Simulation summary

* H interstitial near the Si(001) interface with SiO2, amorphous SiO2 layer, 0.6 Å away from interface 1, bonded to 2 silicon atom(s) when the charge is +1 and 1 when it is -1: HSE (remark: one site in one model; a metastable level; its rebonding leaves an atom further out short of a bond; its depth differs with its charge; this method missed its lab check) transition level above valence band of Si (+1/0) 0.92 eV, transition level below conduction band of Si (+1/0) 0.20 eV, transition level above valence band of amorphous SiO2 (+1/0) 4.53 eV, transition level below conduction band of amorphous SiO2 (+1/0) 2.94 eV